Relaxed structures from a DFT study of these cases:
- C on Ga's site with added H near the interface of Si3N4 on the polar faces of GaN
- C on Ga's site near the interface of Si3N4 on the polar faces of GaN

They can include metastable forms and reference structures, such as a clean host or a free molecule. Learned potentials proposed many of the starting structures, and made any amorphous part.

A periodic cell (CGa74H22N146Si50, charge +1, net moment 1 μB), relaxed in r2SCAN:
293
Lattice="11.4786 0 0 -0.4415 11.4701 0 -0.2932 -0.2245 23.9293" pbc="T T T"
H 7.226 10.228 0.039
N 10.16 1.235 0.438
N 0.03 6.629 0.548
N 9.181 4.404 0.693
N 1.692 0.442 0.835
N 6.991 1.956 0.803
N 3.838 2.718 0.841
N 0.759 3.572 0.84
N 6.13 4.982 0.774
N 2.173 8.847 0.844
N 10.547 9.646 0.762
N 4.302 11.084 0.785
N 3.046 5.787 0.904
N 8.305 7.351 0.935
N 5.282 8.076 0.928
N 7.415 10.38 1.021
Ga 8.738 2.494 1.237
Ga 0.403 1.682 1.346
Ga 10.137 7.849 1.307
Ga 9.227 10.977 1.286
Ga 6.531 0.259 1.438
Ga 3.381 0.903 1.447
Ga 5.691 3.166 1.4
Ga 10.946 4.878 1.42
Ga 4.751 6.26 1.422
Ga 1.764 7.029 1.387
Ga 0.854 10.19 1.36
Ga 2.58 4.082 1.464
Ga 7.845 5.556 1.464
Ga 3.924 9.333 1.499
Ga 7.016 8.598 1.606
N 0.358 1.745 3.33
N 8.79 2.494 3.261
N 10.115 7.886 3.28
N 0.837 10.136 3.339
N 9.221 10.95 3.272
N 6.54 0.174 3.4
N 3.488 0.946 3.401
N 5.658 3.254 3.367
N 2.567 4 3.411
N 10.953 4.841 3.355
N 7.88 5.552 3.399
N 4.801 6.312 3.401
N 1.646 7.083 3.404
N 3.918 9.346 3.426
N 7.043 8.579 3.526
Ga 7.008 1.98 3.948
Ga 10.548 9.686 3.913
Ga 1.695 0.463 3.972
Ga 10.094 1.241 3.978
Ga 3.902 2.733 4.021
Ga 0.8 3.511 3.985
Ga 9.199 4.242 3.976
Ga 6.093 5.023 4.009
Ga 3.002 5.805 3.984
Ga -0.122 6.622 4.019
Ga 8.426 7.315 4.021
Ga 2.119 8.864 4.019
Ga 7.476 10.424 4.004
Ga 5.243 8.069 4.069
Ga 4.348 11.148 4.053
N 1.709 0.481 5.949
N 10.1 1.234 5.946
N 6.992 1.956 5.926
N 0.805 3.514 5.942
N 9.185 4.216 5.93
N 10.586 9.812 5.872
N 3.895 2.75 5.973
N 6.085 5.027 5.953
N 2.947 5.828 5.956
N 11.099 6.625 6.023
N 8.639 7.238 6.015
N 5.291 8.071 6.005
N 2.119 8.87 5.972
N 7.489 10.391 5.96
N 4.344 11.138 5.998
H 10.359 8.891 6.224
Ga 6.559 0.178 6.606
Ga 3.461 0.969 6.624
Ga 0.387 1.725 6.627
Ga 8.741 2.446 6.592
Ga 5.662 3.218 6.594
Ga 2.567 4.023 6.608
Ga 10.932 4.678 6.619
Ga 7.847 5.441 6.584
Ga 4.751 6.294 6.605
Ga 1.64 7.119 6.613
Ga 7.077 8.618 6.598
Ga 3.914 9.35 6.617
Ga 0.856 10.196 6.637
Ga 9.219 10.952 6.63
C 9.914 7.123 6.7
N 9.961 7.332 8.006
N 8.746 2.467 8.538
N 5.654 3.207 8.539
N 10.989 4.707 8.546
N 7.823 5.493 8.498
N 4.768 6.274 8.542
N 1.69 7.086 8.527
N 7.009 8.613 8.513
N 3.888 9.337 8.548
N 6.553 0.165 8.561
N 3.455 0.957 8.575
N 0.394 1.705 8.596
N 2.572 4.007 8.559
N 0.826 10.158 8.591
N 9.224 10.91 8.573
Ga 9.185 4.264 9.137
Ga -0.063 6.542 9.076
Ga 8.299 7.296 9.059
Ga 5.229 8.066 9.138
Ga 10.089 1.228 9.216
Ga 6.983 1.955 9.197
Ga 3.893 2.737 9.226
Ga 6.086 4.981 9.17
Ga 2.996 5.79 9.201
Ga 2.121 8.861 9.236
Ga 7.465 10.389 9.208
Ga 4.321 11.126 9.183
Ga 1.723 0.446 9.302
Ga 0.842 3.477 9.262
Ga 10.569 9.733 9.382
N 9.191 4.338 11.047
N -0.087 6.652 10.989
N 8.373 7.379 10.966
N 10.062 1.253 11.146
N 6.134 4.985 11.109
N 2.992 5.81 11.138
N 5.253 8.043 11.065
N 4.28 11.091 11.114
N 6.989 1.958 11.158
N 3.896 2.764 11.175
N 0.826 3.532 11.245
N 2.142 8.845 11.181
N 7.444 10.397 11.165
N 1.729 0.442 11.273
N 10.574 9.811 11.418
Ga 10.953 4.879 11.637
Ga 6.478 0.15 11.724
Ga 8.767 2.566 11.706
Ga 7.873 5.63 11.699
Ga 4.789 6.253 11.708
Ga 10.099 7.938 11.704
Ga 7.013 8.582 11.681
Ga 5.668 3.217 11.789
Ga 1.657 7.064 11.794
Ga 3.937 9.279 11.752
Ga 3.499 0.971 11.874
Ga 0.352 1.715 11.869
Ga 2.601 4.058 11.933
Ga 9.124 11.028 11.934
Ga 0.949 10.128 12.061
H 3.763 1.121 13.45
H 0.21 1.517 13.403
N 6.107 0 13.553
N 8.944 2.953 13.551
N 10.799 5.205 13.565
N 8.086 5.779 13.61
N 5.013 6.102 13.598
N 9.997 7.816 13.604
N 6.99 8.274 13.567
N 1.397 7.136 13.717
N 4.066 8.68 13.733
N 2.954 4.277 13.799
N 9.028 0.001 13.949
N 5.582 3.135 13.866
H -0.008 4.54 13.983
N 1.589 9.822 13.972
H 6.553 3.385 14.09
Si 9.154 4.578 14.07
Si 8.406 7.421 14.137
H 4.268 9.616 14.119
Si 5.503 7.609 14.186
Si -0.219 6.842 14.254
Si 4.559 4.65 14.359
H 0.449 2.662 14.452
Si 2.39 8.332 14.477
H 9.328 10.974 14.501
Si 5.598 1.33 14.584
Si 6.961 11.18 14.629
Si 8.834 1.724 14.722
N 0.552 3.407 15.145
N 7.256 1.378 15.287
Si 2.177 3.905 15.269
Si 0.902 10.6 15.261
N 1.523 0.808 15.509
N 9.21 4.339 15.737
N 10.674 10.646 15.677
N 3.371 2.738 15.849
N 8.473 7.86 15.844
N 4.657 0.456 15.906
N 10.099 1.842 15.913
N 5.7 7.649 15.896
N 6.593 10.171 15.928
N -0.384 6.792 16.005
N 4.714 4.831 16.088
Si 10.617 3.467 16.17
N 2.809 8.037 16.162
Si -0.101 0.807 16.284
Si 3.023 1.176 16.284
H 9.044 5.124 16.353
N 1.956 5.255 16.396
Si 7.044 8.585 16.441
Si 9.807 7.585 16.892
Si 4.38 7.922 16.895
N 1.291 10.025 16.899
Si 5.272 10.86 16.921
Si 4.542 3.339 16.984
H 6.427 2.06 17.071
Si 0.503 5.755 17.149
Si 3.45 5.391 17.203
Si -0.363 10.196 17.3
N 4.251 9.57 17.528
N 11.074 4.213 17.612
Si 2.514 9.162 17.602
N 5.698 2.358 17.725
H 6.81 6.042 17.84
N 2.598 1.349 17.932
N 10.302 8.914 17.938
N -0.143 0.315 18.004
N 9.397 6.434 18.084
N 4.068 6.696 18.1
N 6.856 0.115 18.175
N 3.499 4 18.2
N 7.09 8.762 18.154
H 2.052 0.608 18.344
N 0.606 6.749 18.586
H 8.745 2.138 18.651
Si 7.928 5.989 18.794
Si 2.673 2.729 18.939
Si 7.375 10.356 18.882
N 9.645 2.204 19.122
Si 10.064 3.885 19.052
Si 5.92 1.27 19.155
N 8.357 4.425 19.339
N 2.112 8.847 19.338
Si 10.363 0.682 19.417
Si 10.567 6.511 19.369
N 8.982 10.669 19.506
Si 10.112 9.293 19.643
Si 6.504 8.121 19.72
Si 4.279 6.275 19.825
Si 1.607 7.267 19.941
N 4.981 -0.068 19.958
N 1.296 3.025 19.965
N 3.808 2.301 20.134
N 10.93 4.978 20.078
N 5.43 4.901 20.176
N 2.566 5.858 20.272
N 7.501 6.857 20.25
N 9.901 7.768 20.32
N 4.897 7.92 20.274
N 6.643 9.749 20.321
N 6.401 2.472 20.375
Si 7.116 4.037 20.438
N 2.144 0.317 20.514
Si 1.127 4.652 20.61
N -0.026 9.886 20.598
Si 1.72 10.061 20.585
Si 3.778 0.738 20.801
Si 4.897 3.366 20.761
Si 4.783 9.73 20.806
N 10.989 0.936 21.136
Si 1.131 1.597 21.055
H -0.386 10.699 21.114
Si 8.695 7.372 21.472
H 0.165 8.233 21.524
N 0.708 7.369 21.567
N 3.139 9.871 21.681
Si 7.262 10.092 21.92
N 8.364 0.283 22.149
N 7.364 4.303 22.181
N 0.779 4.83 22.324
N 8.206 8.742 22.332
N 4.519 3.637 22.422
N 9.549 6.028 22.372
N 5.533 10.14 22.412
H 7.561 0.826 22.489
N 4.078 0.935 22.481
Si 9.804 1.261 22.488
N 1.674 2.3 22.542
N 10.12 3.037 22.524
H 5.493 6.126 22.579
Si -0.159 6.237 22.643
Si 8.97 4.398 22.838
Si 5.787 4.725 22.945
Si 3.427 2.404 23.045
Si 0.381 3.354 23.042
Si 4.051 10.82 22.958
H 10.184 9.411 23.669
H 5.051 7.914 23.838
H 1.945 8.596 23.751
H 7.933 7.29 23.854

A periodic cell (CGa74H22N146Si50), relaxed in r2SCAN:
293
Lattice="11.4786 0 0 -0.4415 11.4701 0 -0.2932 -0.2245 23.9293" pbc="T T T"
H 7.339 10.233 0.056
N 10.172 1.208 0.463
N 0.054 6.609 0.543
N 9.189 4.391 0.693
N 7.007 1.949 0.805
N 3.855 2.691 0.848
N 0.787 3.541 0.832
N 6.165 4.967 0.782
N 3.097 5.75 0.836
N 2.185 8.849 0.841
N 10.553 9.609 0.82
N 4.314 11.076 0.786
N 1.696 0.396 0.869
N 5.302 8.069 0.925
N 8.335 7.346 0.959
N 7.446 10.379 1.05
Ga 8.752 2.481 1.261
Ga 1.825 7.007 1.339
Ga 6.545 0.252 1.442
Ga 0.419 1.657 1.368
Ga 5.709 3.158 1.419
Ga 10.968 4.841 1.406
Ga 4.779 6.246 1.421
Ga 10.17 7.809 1.38
Ga 0.846 10.153 1.433
Ga 9.26 10.948 1.368
Ga 3.383 0.882 1.468
Ga 2.604 4.072 1.466
Ga 7.874 5.558 1.496
Ga 3.937 9.322 1.503
Ga 7.033 8.591 1.619
N 0.367 1.705 3.342
N 8.809 2.483 3.28
N 10.988 4.77 3.304
N 1.757 7.069 3.304
N 10.167 7.789 3.344
N 6.538 0.186 3.401
N 3.471 0.927 3.421
N 5.674 3.26 3.382
N 2.59 3.984 3.406
N 7.921 5.572 3.433
N 4.853 6.304 3.386
N 3.929 9.349 3.423
N 0.79 10.078 3.422
N 9.243 10.892 3.36
N 7.05 8.588 3.529
Ga 1.677 0.411 4.008
Ga 10.106 1.214 4.007
Ga 7.023 1.986 3.963
Ga 3.917 2.718 4.033
Ga 0.826 3.474 4.003
Ga 9.245 4.251 3.985
Ga 6.142 5.032 4.037
Ga 3.061 5.785 3.989
Ga 0.039 6.514 4.005
Ga 2.137 8.823 4.022
Ga 7.454 10.428 4.034
Ga 8.443 7.353 4.103
Ga 5.251 8.067 4.072
Ga 10.516 9.556 4.059
Ga 4.349 11.144 4.062
N 0.244 6.273 5.827
N 7.011 2 5.934
N 9.254 4.273 5.934
N 3.146 5.755 5.944
N 1.646 0.344 5.982
N 10.088 1.196 5.97
N 3.928 2.713 5.983
N 0.861 3.382 5.952
N 6.22 5.074 5.978
N 5.25 8.1 6.005
N 2.127 8.828 5.969
N 7.404 10.462 5.978
N 4.325 11.149 6.004
N 8.53 7.563 6.127
N 10.327 9.453 6.118
H 10.598 7.395 6.351
Ga 6.519 0.243 6.612
Ga 3.416 0.935 6.621
Ga 0.384 1.661 6.64
Ga 8.766 2.498 6.587
Ga 5.697 3.269 6.59
Ga 2.597 4 6.582
Ga 11.057 4.709 6.557
Ga 7.999 5.607 6.589
Ga 4.849 6.296 6.614
Ga 1.783 7.006 6.558
Ga 6.987 8.695 6.615
Ga 3.882 9.361 6.614
Ga 0.756 10.028 6.65
C 9.863 8.11 6.707
Ga 9.145 10.924 6.651
N 9.979 8.004 8.264
N 8.74 2.518 8.539
N 5.654 3.259 8.541
N 2.568 4.023 8.547
N 10.98 4.791 8.516
N 7.877 5.593 8.508
N 1.707 7.095 8.507
N 6.941 8.674 8.545
N 6.51 0.225 8.571
N 3.415 0.971 8.576
N 0.37 1.726 8.61
N 4.781 6.303 8.558
N 3.861 9.37 8.553
N 0.78 10.136 8.603
N 9.16 10.955 8.596
Ga -0.108 6.644 8.98
Ga 9.2 4.318 9.117
Ga 8.288 7.399 9.076
Ga 10.065 1.26 9.21
Ga 6.974 2.003 9.193
Ga 3.882 2.758 9.209
Ga 0.826 3.525 9.23
Ga 6.119 5.034 9.158
Ga 2.994 5.803 9.187
Ga 5.195 8.099 9.153
Ga 2.11 8.854 9.216
Ga 10.49 9.714 9.241
Ga 7.397 10.435 9.213
Ga 4.287 11.153 9.182
Ga 1.683 0.441 9.288
N -0.108 6.685 10.943
N 9.18 4.357 11.038
N 8.336 7.407 10.992
N 10.046 1.264 11.144
N 6.127 5.004 11.106
N 2.981 5.817 11.133
N 5.223 8.062 11.084
N 4.254 11.108 11.118
N 6.976 1.979 11.158
N 3.88 2.771 11.166
N 0.811 3.552 11.228
N 2.127 8.85 11.17
N 7.402 10.417 11.17
N 1.695 0.442 11.267
N 10.524 9.758 11.279
Ga 10.944 4.911 11.596
Ga 6.45 0.177 11.722
Ga 8.756 2.585 11.696
Ga 7.861 5.648 11.691
Ga 4.773 6.265 11.702
Ga 10.072 7.92 11.71
Ga 6.98 8.603 11.692
Ga 5.65 3.235 11.774
Ga 1.635 7.069 11.767
Ga 3.911 9.298 11.755
Ga 3.467 0.98 11.867
Ga 0.334 1.737 11.851
Ga 2.587 4.069 11.918
Ga 9.105 11.019 11.863
Ga 0.906 10.116 11.994
H 3.736 1.131 13.444
H 0.203 1.54 13.388
N 8.936 2.962 13.545
N 10.788 5.22 13.542
N 6.088 0.005 13.552
N 8.078 5.791 13.607
N 4.999 6.108 13.597
N 9.987 7.835 13.608
N 6.973 8.288 13.579
N 1.384 7.133 13.703
N 4.045 8.689 13.738
N 2.945 4.277 13.792
N 9.016 0.001 13.929
N 5.57 3.141 13.863
H -0.014 4.554 13.948
N 1.546 9.817 13.949
H 6.543 3.389 14.081
Si 9.148 4.587 14.057
Si 8.392 7.431 14.136
H 4.246 9.624 14.128
Si -0.229 6.847 14.245
Si 5.485 7.616 14.186
H 0.435 2.671 14.432
Si 4.548 4.653 14.352
Si 2.367 8.336 14.464
H 9.313 10.974 14.478
Si 5.589 1.336 14.58
Si 6.95 11.18 14.616
Si 8.827 1.723 14.705
N 0.54 3.413 15.131
Si 0.881 10.599 15.247
N 7.249 1.379 15.278
Si 2.166 3.905 15.258
N 1.509 0.807 15.505
N 9.207 4.349 15.724
N 10.656 10.647 15.676
N 3.357 2.735 15.843
N 8.463 7.861 15.845
N 4.647 0.456 15.903
N 10.089 1.844 15.902
N 5.686 7.649 15.897
N 6.582 10.173 15.922
N -0.393 6.792 15.999
N 4.703 4.827 16.084
Si 10.608 3.469 16.156
N 2.792 8.037 16.155
Si -0.115 0.807 16.281
Si 3.011 1.173 16.277
H 9.044 5.133 16.342
N 1.947 5.252 16.391
Si 7.031 8.586 16.437
Si 9.799 7.584 16.89
Si 4.364 7.92 16.89
N 1.278 10.024 16.889
Si 5.263 10.859 16.916
Si 4.532 3.334 16.977
H 6.419 2.057 17.065
Si 0.494 5.752 17.142
Si 3.44 5.386 17.2
Si -0.374 10.197 17.296
N 4.237 9.57 17.52
N 11.066 4.207 17.602
Si 2.5 9.16 17.594
N 5.689 2.354 17.718
H 6.805 6.04 17.836
N 2.592 1.343 17.928
N 10.295 8.912 17.937
N -0.152 0.314 18.002
N 9.393 6.431 18.08
N 4.056 6.692 18.095
N 6.85 0.111 18.171
N 3.49 3.993 18.196
N 7.082 8.761 18.15
H 2.05 0.6 18.342
N 0.599 6.743 18.58
H 8.736 2.13 18.668
Si 7.924 5.983 18.791
Si 2.672 2.721 18.939
Si 7.369 10.352 18.882
Si 10.06 3.878 19.044
N 9.642 2.198 19.125
Si 5.911 1.266 19.151
N 8.353 4.418 19.329
N 2.105 8.839 19.33
Si 10.361 0.677 19.424
Si 10.563 6.504 19.367
N 8.977 10.664 19.506
Si 10.107 9.286 19.644
Si 6.502 8.115 19.718
Si 4.274 6.266 19.821
Si 1.602 7.257 19.936
N 4.978 -0.076 19.953
N 1.294 3.013 19.964
N 3.812 2.292 20.128
N 10.927 4.968 20.069
N 5.425 4.891 20.168
N 7.498 6.85 20.247
N 2.561 5.848 20.264
N 9.895 7.76 20.318
N 4.893 7.912 20.268
N 6.642 9.743 20.32
N 6.402 2.464 20.367
Si 7.117 4.028 20.436
N 2.145 0.306 20.506
Si 1.121 4.641 20.609
N -0.028 9.877 20.595
Si 1.718 10.051 20.582
Si 3.778 0.728 20.799
Si 4.899 3.358 20.763
Si 4.78 9.723 20.806
N 10.991 0.922 21.14
Si 1.133 1.583 21.055
H -0.387 10.689 21.113
Si 8.693 7.358 21.476
H 0.161 8.216 21.52
N 0.703 7.353 21.558
N 3.137 9.861 21.677
Si 7.256 10.08 21.925
N 8.366 0.268 22.162
N 7.371 4.287 22.175
N 0.774 4.811 22.318
N 8.201 8.73 22.331
N 4.533 3.619 22.427
N 9.55 6.013 22.368
N 5.529 10.128 22.409
H 7.568 0.808 22.52
N 4.084 0.921 22.476
Si 9.809 1.238 22.513
N 1.687 2.281 22.538
N 10.127 3.014 22.534
H 5.505 6.102 22.582
Si -0.158 6.222 22.65
Si 8.973 4.38 22.845
Si 0.394 3.332 23.043
Si 5.804 4.706 22.96
Si 4.053 10.809 22.964
Si 3.442 2.387 23.055
H 1.938 8.665 23.748
H 10.19 9.377 23.728
H 5.071 7.913 23.836
H 7.982 7.282 23.878

A periodic cell (CGa74H22N146Si50, charge +2), relaxed in r2SCAN:
293
Lattice="11.4786 0 0 -0.4415 11.4701 0 -0.2932 -0.2245 23.9293" pbc="T T T"
H 7.188 10.282 0.024
N 10.156 1.22 0.44
N 0.034 6.6 0.535
N 9.176 4.384 0.681
N 6.987 1.948 0.808
N 3.835 2.694 0.839
N 0.763 3.539 0.829
N 6.126 4.962 0.762
N 2.167 8.837 0.816
N 10.526 9.609 0.787
N 4.296 11.076 0.784
N 1.682 0.415 0.862
N 3.06 5.752 0.864
N 8.281 7.329 0.909
N 5.258 8.062 0.893
N 7.4 10.384 1.008
Ga 8.731 2.484 1.236
Ga 0.393 1.664 1.348
Ga 1.788 7.006 1.335
Ga 10.112 7.78 1.275
Ga 0.849 10.159 1.334
Ga 9.204 10.967 1.254
Ga 6.515 0.258 1.445
Ga 3.376 0.888 1.449
Ga 5.685 3.159 1.399
Ga 10.944 4.836 1.394
Ga 4.755 6.242 1.403
Ga 2.58 4.063 1.453
Ga 7.836 5.535 1.456
Ga 3.917 9.322 1.485
Ga 6.992 8.592 1.558
N 0.345 1.709 3.339
N 8.792 2.469 3.272
N 10.963 4.784 3.314
N 1.702 7.073 3.331
N 10.092 7.78 3.28
N 9.202 10.906 3.3
N 6.522 0.175 3.406
N 3.456 0.924 3.412
N 5.646 3.239 3.367
N 2.563 3.98 3.403
N 7.873 5.524 3.375
N 4.816 6.298 3.38
N 3.894 9.346 3.412
N 0.794 10.093 3.379
N 6.998 8.594 3.461
Ga 10.498 9.577 3.676
Ga 7.001 1.977 3.949
Ga -0.034 6.545 3.934
Ga 1.668 0.431 3.977
Ga 10.085 1.214 3.983
Ga 3.896 2.716 4.018
Ga 0.802 3.477 3.982
Ga 9.201 4.241 3.962
Ga 6.102 5.009 4.015
Ga 3.031 5.783 3.961
Ga 5.224 8.063 4.049
Ga 2.119 8.832 4.012
Ga 7.429 10.399 4.002
Ga 4.332 11.139 4.049
Ga 8.334 7.304 4.069
N 6.997 1.965 5.929
N 0.817 3.457 5.948
N 9.21 4.246 5.921
N 3.018 5.79 5.937
N 0.01 6.443 5.879
N 1.66 0.414 5.971
N 10.095 1.184 5.964
N 3.892 2.725 5.974
N 6.107 5.007 5.959
N 8.319 7.321 5.962
N 5.208 8.089 5.987
N 2.11 8.863 5.975
N 7.441 10.4 5.965
N 4.323 11.145 6
H 10.671 7.007 6.108
N 10.461 9.417 6.361
Ga 7.891 5.573 6.53
Ga 7.021 8.575 6.546
Ga 6.53 0.2 6.601
Ga 3.447 0.964 6.621
Ga 0.378 1.708 6.642
Ga 8.738 2.491 6.578
Ga 5.667 3.234 6.584
Ga 2.577 4.01 6.591
Ga 10.972 4.702 6.565
Ga 4.79 6.285 6.581
Ga 1.728 7.067 6.575
Ga 3.905 9.356 6.612
Ga 0.936 10.163 6.727
Ga 9.081 10.999 6.703
C 10.19 8.604 7.253
N 10.109 8.046 8.37
N 8.749 2.517 8.532
N 5.665 3.244 8.537
N 10.983 4.8 8.518
N 7.88 5.572 8.484
N 4.79 6.301 8.535
N 1.721 7.115 8.517
N 6.983 8.661 8.508
N 6.543 0.203 8.564
N 3.451 0.984 8.576
N 0.385 1.737 8.614
N 2.574 4.03 8.553
N 3.88 9.37 8.552
N 9.197 10.958 8.632
N 0.838 10.183 8.661
Ga 9.192 4.316 9.129
Ga 0.034 6.53 9.131
Ga 8.213 7.341 9.096
Ga 5.217 8.095 9.14
Ga 10.072 1.298 9.238
Ga 6.982 1.991 9.196
Ga 3.905 2.769 9.224
Ga 6.119 5.019 9.153
Ga 3.033 5.802 9.198
Ga 7.415 10.414 9.235
Ga 4.316 11.153 9.191
Ga 1.743 0.503 9.332
Ga 0.845 3.521 9.255
Ga 2.154 8.868 9.272
Ga 10.601 9.947 9.47
N 9.2 4.359 11.043
N -0.074 6.673 11.013
N 8.371 7.408 10.985
N 6.147 5.005 11.1
N 3.001 5.821 11.136
N 5.25 8.061 11.071
N 4.274 11.11 11.121
N 10.062 1.266 11.163
N 6.992 1.978 11.156
N 3.899 2.777 11.172
N 0.826 3.552 11.24
N 2.152 8.851 11.204
N 7.429 10.414 11.183
N 1.72 0.454 11.292
N 10.558 9.792 11.387
Ga 6.468 0.18 11.735
Ga 8.764 2.59 11.713
Ga 10.954 4.887 11.657
Ga 7.877 5.642 11.71
Ga 4.799 6.266 11.711
Ga 10.092 7.924 11.74
Ga 7 8.602 11.707
Ga 5.67 3.237 11.79
Ga 1.681 7.068 11.825
Ga 3.949 9.299 11.779
Ga 3.498 0.991 11.891
Ga 0.35 1.739 11.884
Ga 2.609 4.07 11.937
Ga 9.095 11.051 11.954
Ga 0.971 10.134 12.078
H 0.209 1.524 13.412
H 3.734 1.129 13.46
N 6.108 0.014 13.559
N 8.948 2.965 13.555
N 10.802 5.215 13.575
N 8.094 5.792 13.615
N 5.018 6.108 13.598
N 10.004 7.832 13.621
N 6.991 8.282 13.581
N 1.403 7.138 13.731
N 4.069 8.691 13.746
N 2.958 4.285 13.799
N 9.036 -0.001 13.945
N 5.588 3.143 13.866
H -0.006 4.548 13.999
N 1.579 9.823 13.971
H 6.559 3.394 14.09
Si 9.156 4.588 14.083
H 4.272 9.621 14.146
Si 8.407 7.431 14.154
Si 5.504 7.612 14.199
Si -0.212 6.847 14.272
Si 4.563 4.655 14.363
H 0.453 2.664 14.455
Si 2.394 8.336 14.491
H 9.334 10.977 14.51
Si 5.61 1.341 14.601
Si 6.963 11.182 14.633
Si 8.841 1.734 14.727
N 0.554 3.416 15.141
N 7.268 1.381 15.292
Si 2.181 3.909 15.27
Si 0.898 10.603 15.266
N 1.523 0.81 15.505
N 9.213 4.341 15.745
N 10.671 10.646 15.677
N 3.376 2.738 15.842
N 4.663 0.458 15.906
N 10.107 1.844 15.909
N 5.701 7.648 15.904
N 8.476 7.862 15.853
N 6.594 10.171 15.928
N -0.382 6.792 16.012
N 4.717 4.832 16.089
Si 10.623 3.468 16.174
N 2.81 8.038 16.168
Si -0.099 0.806 16.291
Si 3.026 1.177 16.28
H 9.045 5.119 16.371
N 1.96 5.258 16.395
Si 7.045 8.586 16.449
Si 9.809 7.583 16.903
Si 4.382 7.922 16.905
N 1.29 10.021 16.896
Si 5.275 10.86 16.928
Si 4.546 3.338 16.985
H 6.439 2.065 17.08
Si 3.452 5.389 17.207
Si 0.508 5.751 17.155
Si -0.364 10.193 17.302
N 4.25 9.572 17.529
N 11.081 4.208 17.615
Si 2.514 9.163 17.608
N 5.7 2.356 17.726
H 6.812 6.038 17.84
N 2.598 1.345 17.925
N 10.304 8.91 17.943
N -0.141 0.312 18.005
N 9.4 6.427 18.086
N 4.07 6.693 18.103
N 6.857 0.112 18.176
N 3.499 3.995 18.197
N 7.09 8.759 18.157
H 2.059 0.6 18.34
N 0.609 6.744 18.588
H 8.736 2.135 18.671
Si 7.93 5.982 18.796
Si 2.678 2.721 18.935
Si 7.376 10.352 18.887
N 9.647 2.198 19.121
Si 10.066 3.878 19.054
Si 5.916 1.264 19.158
N 8.36 4.417 19.337
N 2.113 8.84 19.338
Si 10.363 0.676 19.417
Si 10.571 6.502 19.371
N 8.983 10.663 19.507
Si 10.115 9.287 19.65
Si 6.506 8.113 19.722
Si 4.282 6.266 19.828
Si 1.611 7.257 19.941
N 4.984 -0.083 19.958
N 1.304 3.014 19.964
N 3.82 2.285 20.118
N 10.935 4.969 20.078
N 5.431 4.89 20.173
N 2.569 5.848 20.27
N 7.502 6.85 20.251
N 9.904 7.759 20.32
N 4.899 7.912 20.276
N 6.646 9.741 20.324
N 6.406 2.461 20.375
Si 7.117 4.027 20.434
N 2.148 0.304 20.505
Si 1.135 4.641 20.607
N -0.024 9.875 20.606
Si 1.722 10.05 20.587
Si 3.78 0.726 20.795
Si 4.9 3.354 20.757
Si 4.785 9.719 20.807
Si 1.136 1.582 21.047
N 10.992 0.925 21.132
H -0.383 10.69 21.119
Si 8.698 7.362 21.47
H 0.167 8.218 21.525
N 0.71 7.354 21.565
N 3.14 9.858 21.685
Si 7.266 10.08 21.92
N 8.365 0.274 22.146
N 7.362 4.291 22.175
N 0.783 4.81 22.32
N 8.219 8.737 22.334
N 4.515 3.623 22.416
N 9.548 6.013 22.366
N 5.536 10.13 22.415
H 7.558 0.822 22.467
N 4.08 0.922 22.475
Si 9.804 1.251 22.476
N 1.676 2.276 22.538
N 10.12 3.021 22.519
H 5.492 6.113 22.572
Si -0.16 6.215 22.629
Si 8.966 4.382 22.829
Si 5.784 4.711 22.936
Si 3.429 2.389 23.041
Si 0.384 3.332 23.031
Si 4.052 10.81 22.955
H 1.943 8.615 23.723
H 10.154 9.37 23.692
H 7.911 7.257 23.827
H 5.005 7.897 23.802
